Relaxed structures from a DFT study of these cases:
- a regular Sn-Al bond with added 2 F near the interface of amorphous Al2O3 on SnO(001)
- a regular Sn-Al bond near the interface of amorphous Al2O3 on SnO(001)

They can include metastable forms and reference structures, such as a clean host or a free molecule. Learned potentials proposed many of the starting structures, and made any amorphous part.

A periodic cell (Al50F2O123Sn48), relaxed in HSE06+D3(BJ):
223
Lattice="10.7281 0 0 0 10.7281 0 0 0 28.4067" pbc="T T T"
Sn 7.104 1.977 1.617
Sn 4.542 4.651 1.611
Sn 9.974 4.767 1.591
Sn 7.158 7.403 1.598
Sn 9.723 10.134 1.613
Sn 1.774 2.059 1.664
Sn 1.833 7.488 1.84
Sn 4.303 10.016 1.85
O 8.571 3.391 2.627
O 3.242 6.069 2.748
O 8.614 6.077 2.728
O 5.669 0.602 2.809
O 0.321 0.784 2.77
O 5.928 5.969 2.757
O 5.721 8.646 2.798
O 0.354 8.847 2.8
O 8.412 8.762 2.817
O 2.98 0.707 2.93
O 8.342 0.729 2.892
O 5.885 3.284 2.858
O 3.206 3.379 2.853
O 0.516 3.464 2.88
O 0.579 6.16 2.872
O 3.032 8.719 3.137
Sn 9.786 2.1 3.911
Sn 7.268 4.678 3.863
Sn 9.809 7.438 3.927
Sn 4.462 2.026 3.99
Sn 1.88 4.73 3.97
Sn 4.539 7.291 3.991
Sn 7.077 10.056 3.96
Sn 1.615 10.161 4.035
Sn 7.148 1.949 6.386
Sn 1.794 2.014 6.391
Sn 4.573 4.635 6.388
Sn 9.935 4.679 6.378
Sn 7.202 7.317 6.382
Sn 1.831 7.377 6.39
Sn 4.41 10.008 6.395
Sn 9.767 10.034 6.387
O 3.057 0.65 7.55
O 5.739 0.588 7.519
O 0.379 0.676 7.479
O 3.208 3.33 7.527
O 8.574 3.304 7.459
O 3.246 6.011 7.481
O 8.608 5.99 7.525
O 5.782 8.639 7.481
O 0.407 8.722 7.504
O 8.416 0.622 7.584
O 5.89 3.272 7.588
O 0.523 3.359 7.583
O 0.564 6.045 7.555
O 5.93 5.955 7.553
O 3.103 8.691 7.619
O 8.466 8.661 7.579
Sn 9.837 1.98 8.639
Sn 4.527 7.316 8.647
Sn 4.476 1.954 8.676
Sn 7.259 4.622 8.657
Sn 1.894 4.684 8.656
Sn 9.879 7.349 8.661
Sn 7.091 9.989 8.67
Sn 1.73 10.052 8.662
Sn 9.938 4.443 10.987
Sn 2.053 7.329 11.023
Sn 9.786 10.117 11.048
Sn 1.833 1.929 11.09
Sn 4.66 4.576 11.116
Sn 7.089 7.274 11.097
Sn 7.142 1.864 11.163
Sn 4.425 9.985 11.188
O 0.614 5.966 12.013
O 8.688 5.84 12.135
O 0.412 8.727 12.092
O 0.363 0.663 12.162
O 8.606 3.177 12.175
O 3.263 3.268 12.184
O 3.314 5.976 12.164
O 5.74 0.546 12.334
O 8.413 0.5 12.34
O 3.056 0.607 12.312
O 0.555 3.298 12.271
O 5.995 5.903 12.328
O 8.485 8.522 12.313
O 5.801 8.604 12.259
O 5.921 3.224 12.355
O 3.119 8.645 12.409
Sn 9.979 7.246 12.793
Sn 1.96 4.602 13.335
Sn 9.887 1.943 13.432
Sn 4.469 1.936 13.476
Sn 7.317 4.559 13.457
Sn 4.52 7.26 13.506
Sn 7.112 9.92 13.481
Sn 1.735 9.997 13.477
F 0.88 7.264 14.243
F 9.332 6.909 14.672
O 10.63 4.801 15.768
Al 0.155 6.668 15.764
O 1.891 6.194 16.357
O 3.296 8.754 16.472
O 10.665 8.065 16.735
Al 1.394 4.569 16.813
Al 9.502 4.42 17.144
O 8.478 5.75 17.102
O 2.577 3.439 17.156
Al 2.705 7.39 17.328
O 0.566 1.533 17.357
O 8.867 10.656 17.409
O 8.688 2.882 17.568
Al 9.783 9.111 17.724
Al 3.886 9.836 17.654
O 5.772 3.876 17.835
Al 9.704 1.421 17.927
Al 2.155 1.956 17.898
O 3.409 0.725 17.983
O 8.189 8.441 18.143
O 5.628 9.403 18.106
O 0.22 4.671 18.21
Al 7.329 10.14 18.298
Al 7.052 2.884 18.414
O 4.093 6.883 18.446
Al 8.198 6.709 18.463
O 6.724 1.172 18.78
O 1.684 7.067 18.811
O 6.558 6.541 19.023
Al 5.458 7.89 19.053
O 2.96 9.32 19.118
Al 5.824 4.932 19.189
O 10.628 9.369 19.295
Al 0.41 5.922 19.472
O 9.575 1.205 19.662
O 9.379 6.21 19.696
O 2.145 1.901 19.763
Al 3.159 6.156 19.805
Al 2.969 0.248 19.898
O 7.171 3.976 19.898
Al 1.474 8.578 19.959
O 7.651 10.091 20.089
O 1.843 4.996 20.303
O 4.539 5.166 20.432
Al 6.39 0.747 20.537
Al 9.493 10.04 20.532
O 4.521 0.562 20.719
O 5.626 8.373 20.774
Al 2.054 3.28 20.873
O 0.494 7.268 20.886
Al 9.968 1.987 21.133
O 2.977 7.319 21.147
O 1.854 9.959 21.146
O 8.891 8.451 21.438
O 6.215 2.262 21.495
Al 9.374 6.673 21.455
Al 7.179 8.986 21.606
O 0.547 3.018 21.679
Al 7.247 3.821 21.683
O 3.551 3.16 21.826
O 10.032 0.371 21.897
O 8.834 3.085 21.923
Al 4.591 1.77 22.026
O 7.832 5.753 21.985
Al 4.433 7.894 22.003
Al 1.449 6.392 22.146
O 6.773 10.648 22.189
Al 4.303 4.818 22.27
O 10.544 5.551 22.425
O 4.955 6.444 22.786
Al 2.051 9.431 22.798
Al 10.09 3.865 22.99
O 2.6 5.247 22.968
O 3.812 9.187 23.034
O 5.967 4.277 23.066
Al 6.689 6.311 23.201
O 6.827 8.201 23.153
O 1.46 7.804 23.305
Al 10.464 0.541 23.605
O 4.346 1.058 23.614
Al 7.342 0.581 23.675
O 1.32 10.567 23.897
O 10.461 2.257 23.996
O 7.249 2.236 24.187
O 8.903 10.651 24.173
O 9.088 4.357 24.405
Al 4.632 9.954 24.405
Al 5.818 3.31 24.733
O 3.956 3.628 24.715
Al 2.622 4.783 24.691
O 7.108 6.597 24.9
O 6.375 10.364 24.881
Al 1.42 7.399 25.002
Al 6.888 8.405 24.952
Al 3.692 1.792 25.153
O 1.04 4.256 25.264
O 5.098 8.376 25.311
Al 8.354 2.954 25.473
O 2.86 6.39 25.474
O 10.644 6.674 25.527
Al 0.45 2.501 25.63
O 3.563 10.581 25.678
O 2.053 1.79 25.754
Al 10.059 4.982 25.756
O 5.253 1.999 25.948
O 1.396 8.867 25.869
Al 1.641 10.685 25.851
O 10.648 0.538 26.019
O 6.942 3.989 25.951
Al 9.049 10.557 25.954
O 8.433 8.82 26.066
Al 4.29 7.172 26.346
Al 7.03 5.673 26.392
Al 6.281 0.704 26.469
O 7.984 1.139 26.477
O 9.816 3.28 26.511
Al 9.557 7.513 26.711
O 8.733 5.938 26.909
O 5.517 6.191 27.046
Al 3.845 9.954 27.42
O 3.395 8.204 27.475
O 5.488 10.466 27.628
Al 1.563 8.651 27.654
O 2.094 10.369 27.732
O 10.631 8.121 27.93

A periodic cell (Al50F2O123Sn48, charge -2), relaxed in HSE06+D3(BJ):
223
Lattice="10.7281 0 0 0 10.7281 0 0 0 28.4067" pbc="T T T"
Sn 6.885 2.354 1.54
Sn 7.021 7.762 1.545
Sn 1.552 2.375 1.641
Sn 4.271 5.037 1.594
Sn 9.766 5.093 1.596
Sn 9.64 10.421 1.572
Sn 4.184 10.361 1.831
Sn 1.714 7.759 1.925
O 8.287 3.734 2.596
O 8.197 1.055 2.691
O 5.719 6.361 2.66
O 8.419 6.421 2.723
O 2.822 1.019 2.837
O 5.513 0.998 2.763
O 0.152 1.067 2.768
O 0.253 3.738 2.848
O 2.914 3.691 2.799
O 5.601 3.681 2.753
O 5.652 9.032 2.772
O 0.284 9.127 2.799
O 8.333 9.113 2.764
O 0.385 6.439 2.863
O 3.053 6.376 2.886
O 2.965 9.056 3.097
Sn 7.019 5.046 3.817
Sn 4.253 2.39 3.938
Sn 9.547 2.405 3.865
Sn 9.637 7.768 3.932
Sn 6.97 10.43 3.893
Sn 1.635 5.006 4.005
Sn 4.437 7.66 4.002
Sn 1.492 10.491 4.027
Sn 1.538 2.394 6.323
Sn 6.904 2.402 6.288
Sn 4.3 5.032 6.315
Sn 9.668 5.118 6.301
Sn 1.625 7.754 6.318
Sn 7.002 7.766 6.307
Sn 4.236 10.402 6.306
Sn 9.599 10.482 6.313
O 8.274 3.783 7.343
O 2.857 1.013 7.397
O 5.539 1.023 7.4
O 8.219 1.097 7.419
O 2.914 3.697 7.417
O 0.232 3.773 7.447
O 2.99 6.378 7.417
O 5.681 6.384 7.388
O 0.311 6.45 7.448
O 8.368 6.462 7.433
O 0.254 9.13 7.379
O 5.621 9.072 7.408
O 8.298 9.146 7.445
O 0.17 1.093 7.454
O 5.597 3.699 7.474
O 2.94 9.06 7.469
Sn 4.227 2.353 8.58
Sn 9.576 2.445 8.578
Sn 1.614 5.076 8.589
Sn 6.985 5.081 8.57
Sn 4.308 7.723 8.577
Sn 9.671 7.801 8.585
Sn 1.556 10.435 8.586
Sn 6.914 10.454 8.572
Sn 1.485 2.356 10.948
Sn 4.323 5.022 10.914
Sn 6.958 7.778 10.899
Sn 9.598 10.582 10.923
Sn 6.889 2.46 10.975
Sn 9.652 5.173 10.987
Sn 1.61 7.766 10.972
Sn 4.194 10.378 10.956
O 2.918 3.635 11.942
O 8.246 9.245 11.938
O 2.806 0.982 12.023
O 8.245 3.867 12.04
O 3.022 6.358 11.984
O 5.698 6.357 11.973
O 5.607 9.057 12.036
O 0.253 9.206 11.955
O 5.491 1.015 12.051
O 8.171 1.151 12.067
O 0.203 3.781 12.109
O 0.294 6.486 12.09
O 8.344 6.551 12.092
O 0.127 1.134 12.16
O 5.569 3.7 12.187
O 2.937 9.048 12.161
Sn 4.166 2.345 13.22
Sn 1.646 5.028 13.184
Sn 4.282 7.68 13.248
Sn 9.606 7.938 13.198
Sn 6.901 10.46 13.174
Sn 9.568 2.497 13.328
Sn 6.967 5.145 13.265
Sn 1.524 10.419 13.282
F 1.606 7.713 14.298
F 10.322 6.066 14.856
Al 0.83 6.941 15.605
O 0.163 3.626 15.838
O 2.057 5.857 16.364
O 3.52 8.348 16.597
Al 1.511 4.158 16.795
O 0.33 8.04 16.779
Al 9.717 3.989 17.076
O 8.632 5.29 17.121
O 2.758 3.18 17.399
Al 2.962 6.961 17.414
O 9.032 10.354 17.506
O 0.794 1.07 17.583
O 8.862 2.517 17.705
Al 4.067 9.484 17.74
Al 9.998 8.853 17.788
O 5.932 3.526 17.928
Al 9.896 1.095 18.035
Al 2.359 1.638 18.016
O 3.606 0.38 18.088
O 8.426 8.082 18.127
O 0.375 4.453 18.194
O 5.823 9.052 18.18
Al 8.408 6.33 18.428
Al 7.516 9.794 18.353
Al 7.235 2.553 18.491
O 4.314 6.48 18.54
O 6.889 0.835 18.866
O 1.902 6.727 18.874
O 6.777 6.21 19.068
Al 5.661 7.539 19.12
O 3.178 8.971 19.225
Al 6.002 4.613 19.25
O 0.073 9.047 19.392
Al 0.58 5.608 19.486
O 9.553 5.911 19.74
O 9.719 0.852 19.779
O 2.359 1.563 19.888
Al 3.335 5.802 19.892
O 7.337 3.655 19.98
Al 1.652 8.254 20.006
Al 3.159 10.638 19.971
O 7.825 9.721 20.142
O 2 4.673 20.393
O 4.728 4.836 20.528
Al 6.564 0.418 20.599
Al 9.674 9.733 20.614
O 4.705 0.227 20.806
O 5.804 8.026 20.843
Al 2.222 2.959 20.949
O 0.675 6.947 20.932
Al 10.131 1.66 21.226
O 3.156 6.976 21.229
O 2.023 9.632 21.206
Al 9.548 6.364 21.489
O 9.077 8.137 21.537
O 6.387 1.936 21.576
O 0.704 2.711 21.744
Al 7.409 3.506 21.747
Al 7.36 8.658 21.658
O 3.714 2.853 21.92
O 10.213 0.053 22.002
O 8.992 2.766 22.006
O 8.001 5.445 22.049
Al 4.756 1.462 22.079
Al 4.603 7.576 22.072
Al 1.617 6.073 22.195
O 6.971 10.329 22.237
Al 4.468 4.507 22.352
O 10.707 5.248 22.491
O 5.116 6.131 22.876
Al 2.211 9.116 22.853
Al 10.248 3.569 23.045
O 6.136 3.965 23.136
O 2.762 4.944 23.056
O 3.975 8.88 23.093
O 6.973 7.896 23.209
Al 6.855 6.005 23.256
O 1.622 7.492 23.364
Al 10.631 0.247 23.713
Al 7.501 0.289 23.721
O 4.514 0.763 23.673
O 1.502 10.273 23.949
O 10.629 1.979 24.06
O 9.05 10.365 24.241
O 7.411 1.937 24.263
O 9.246 4.064 24.468
Al 4.783 9.664 24.461
Al 5.981 3.014 24.795
O 4.123 3.346 24.793
Al 2.79 4.502 24.778
O 6.526 10.074 24.924
O 7.249 6.301 24.955
Al 7.022 8.111 25.001
Al 1.582 7.106 25.065
Al 3.856 1.503 25.205
O 1.203 3.985 25.353
O 5.24 8.089 25.373
Al 8.511 2.666 25.539
O 3.02 6.109 25.571
O 0.067 6.393 25.581
Al 0.613 2.233 25.689
O 3.731 10.313 25.733
O 2.21 1.515 25.782
Al 10.211 4.703 25.815
O 1.582 8.58 25.913
Al 1.806 10.403 25.875
O 0.072 0.245 26.013
O 5.413 1.705 26.01
O 7.095 3.702 26.014
Al 9.195 10.262 26.017
O 8.55 8.531 26.09
Al 7.169 5.389 26.446
Al 6.438 0.399 26.516
Al 4.432 6.925 26.452
O 8.138 0.846 26.552
O 9.972 2.996 26.577
Al 9.678 7.243 26.728
O 8.872 5.663 26.942
O 5.677 5.934 27.122
Al 3.978 9.732 27.502
O 3.544 7.975 27.584
Al 1.668 8.443 27.717
O 5.661 10.146 27.667
O 2.206 10.156 27.721
O 10.706 7.947 27.914

A periodic cell (Al50F2O123Sn48, charge -2), relaxed in HSE06+D3(BJ):
223
Lattice="10.7281 0 0 0 10.7281 0 0 0 28.4067" pbc="T T T"
Sn 6.89 1.971 1.638
Sn 4.331 4.661 1.633
Sn 9.745 4.696 1.602
Sn 7.002 7.397 1.619
Sn 9.563 10.075 1.614
Sn 1.56 2.016 1.656
Sn 1.708 7.439 1.828
Sn 4.181 10.022 1.879
O 8.324 3.347 2.679
O 5.741 5.99 2.748
O 8.429 6.034 2.746
O 0.134 0.709 2.772
O 8.165 0.679 2.837
O 5.634 3.313 2.85
O 2.959 3.355 2.817
O 3.067 6.041 2.82
O 0.407 6.089 2.793
O 5.603 8.663 2.827
O 0.237 8.766 2.771
O 5.499 0.634 2.862
O 2.799 0.678 2.899
O 0.271 3.39 2.877
O 8.292 8.727 2.85
O 2.919 8.714 3.104
Sn 9.579 2.034 3.928
Sn 7.046 4.673 3.892
Sn 9.663 7.382 3.93
Sn 4.239 2.034 4.003
Sn 1.652 4.681 3.973
Sn 4.38 7.295 4.025
Sn 6.934 10.043 3.992
Sn 1.454 10.111 4.031
Sn 1.55 1.948 6.391
Sn 6.918 1.939 6.381
Sn 4.32 4.627 6.384
Sn 9.682 4.617 6.377
Sn 1.579 7.313 6.384
Sn 6.953 7.309 6.388
Sn 4.175 9.991 6.393
Sn 9.535 9.978 6.391
O 0.147 0.594 7.466
O 2.825 0.602 7.541
O 5.507 0.603 7.475
O 8.185 0.586 7.534
O 2.96 3.285 7.475
O 5.644 3.283 7.539
O 8.326 3.267 7.466
O 0.307 5.957 7.518
O 2.98 5.969 7.476
O 5.668 5.966 7.524
O 8.347 5.954 7.472
O 0.162 8.631 7.477
O 5.534 8.643 7.471
O 0.273 3.278 7.551
O 8.219 8.638 7.571
O 2.852 8.654 7.556
Sn 4.236 1.939 8.659
Sn 9.597 1.924 8.66
Sn 1.634 4.622 8.655
Sn 7 4.614 8.654
Sn 4.255 7.304 8.661
Sn 9.623 7.286 8.666
Sn 1.487 9.978 8.667
Sn 6.851 9.981 8.671
Sn 1.535 1.806 11.039
Sn 9.687 4.499 11.03
Sn 4.365 4.602 11.016
Sn 6.921 1.869 11.107
Sn 1.512 7.242 11.105
Sn 6.863 7.279 11.07
Sn 4.096 9.946 11.101
Sn 9.455 9.883 11.142
O 3.024 3.2 11.993
O 8.312 5.866 12.033
O 0.085 0.481 12.146
O 5.45 0.592 12.15
O 0.287 5.781 12.148
O 2.993 5.917 12.09
O 0.316 3.126 12.205
O 8.372 3.184 12.187
O 5.684 3.267 12.226
O 5.664 5.933 12.226
O 0.03 8.516 12.208
O 5.434 8.623 12.156
O 8.129 0.5 12.321
O 2.774 0.556 12.279
O 8.087 8.534 12.349
O 2.759 8.613 12.27
Sn 4.201 1.925 13.331
Sn 1.702 4.492 13.254
Sn 7.019 4.585 13.349
Sn 9.503 7.156 13.334
Sn 9.625 1.847 13.391
Sn 4.18 7.248 13.393
Sn 1.412 9.886 13.446
Sn 6.758 9.924 13.438
F 1.333 7.165 14.241
F 9.124 9.393 15.09
Al 0.618 6.648 15.713
O 0.129 4.862 15.824
O 2.21 6.135 16.441
O 3.482 8.752 16.524
O 0.032 7.941 16.65
Al 9.522 9.129 16.747
Al 1.591 4.549 16.913
O 8.568 5.749 17.095
Al 9.671 4.49 17.159
O 8.957 0.045 17.318
O 2.8 3.481 17.341
O 0.728 1.66 17.354
Al 2.977 7.372 17.39
O 8.866 2.943 17.576
Al 4.049 9.857 17.691
O 8.253 8.509 17.832
Al 9.865 1.452 17.906
O 5.964 3.962 17.869
O 3.548 0.732 18.027
Al 2.313 1.971 17.967
O 5.781 9.471 18.155
O 0.378 4.712 18.259
Al 7.5 10.201 18.266
Al 7.24 2.95 18.425
Al 8.404 6.83 18.383
O 4.335 6.881 18.51
O 6.9 1.233 18.801
O 1.909 7.088 18.838
O 6.802 6.647 19.085
Al 5.651 7.958 19.099
Al 6.049 5.029 19.212
O 3.18 9.314 19.174
O 0.141 9.45 19.356
Al 0.587 6 19.471
O 9.7 1.262 19.64
O 9.552 6.318 19.657
O 2.306 1.893 19.825
Al 3.148 0.242 19.946
O 7.365 4.026 19.923
Al 3.355 6.174 19.851
Al 1.589 8.656 19.931
O 7.822 10.064 20.044
O 2.027 5.022 20.343
Al 6.577 0.772 20.531
O 4.755 5.196 20.476
Al 9.694 10.049 20.456
O 4.714 0.583 20.739
O 5.793 8.409 20.828
Al 2.225 3.3 20.895
O 0.684 7.282 20.897
Al 10.126 2.012 21.11
O 3.177 7.288 21.222
O 2.089 9.983 21.194
Al 9.556 6.711 21.435
O 6.396 2.284 21.51
O 9.064 8.469 21.455
Al 7.371 9.007 21.608
O 0.709 3.035 21.691
Al 7.421 3.845 21.693
O 3.727 3.182 21.849
O 10.188 0.399 21.871
O 9.002 3.1 21.941
Al 4.774 1.794 22.035
O 8.017 5.775 22.002
Al 4.614 7.903 22.05
Al 1.641 6.397 22.14
O 6.998 10.678 22.176
Al 4.487 4.842 22.292
O 10.719 5.566 22.426
O 5.146 6.459 22.846
Al 2.23 9.433 22.824
Al 10.264 3.884 22.985
O 2.777 5.252 23.005
O 6.144 4.282 23.09
O 3.988 9.188 23.088
Al 6.885 6.344 23.216
O 7.008 8.235 23.173
O 1.63 7.809 23.319
Al 10.638 0.566 23.559
O 4.53 1.078 23.629
Al 7.532 0.596 23.678
O 1.474 10.575 23.916
O 10.639 2.27 24.013
O 7.428 2.245 24.207
O 9.097 10.682 24.191
O 9.269 4.371 24.415
Al 4.81 9.971 24.435
Al 5.994 3.318 24.744
Al 2.798 4.79 24.719
O 4.133 3.638 24.75
O 7.293 6.622 24.918
O 6.555 10.383 24.888
Al 1.593 7.404 25.008
Al 7.063 8.431 24.966
Al 3.871 1.804 25.17
O 1.219 4.266 25.306
O 5.279 8.396 25.352
Al 8.53 2.972 25.478
O 3.03 6.402 25.5
O 0.088 6.684 25.536
Al 0.618 2.5 25.652
O 3.736 10.597 25.7
O 2.228 1.802 25.76
Al 10.238 4.991 25.766
O 1.574 8.875 25.871
Al 1.806 10.698 25.858
O 5.432 2.006 25.967
O 7.118 4.004 25.96
Al 9.234 10.583 25.97
O 0.098 0.566 26.079
O 8.6 8.844 26.062
Al 7.199 5.687 26.399
Al 4.455 7.186 26.37
Al 6.455 0.708 26.495
O 8.154 1.149 26.502
O 9.983 3.294 26.524
Al 9.713 7.533 26.696
O 8.899 5.959 26.918
O 5.679 6.187 27.05
O 3.551 8.211 27.504
Al 4.005 9.966 27.452
O 5.653 10.463 27.644
Al 1.715 8.667 27.656
O 2.246 10.383 27.728
O 0.039 8.173 27.907
